compound & space group & theory & result \\
\hline
Rb2HgSe2 & Ibam & r²SCAN+rVV10 & density 5.05 g/cm³; cohesive energy 2.56 eV/atom \\
Mn8Co3Pt5 & Pm-3m & r2SCAN meta-GGA & density 11.90 g/cm³; cohesive energy 4.77 eV/atom; states at Fermi level 0.18 per eV per atom \\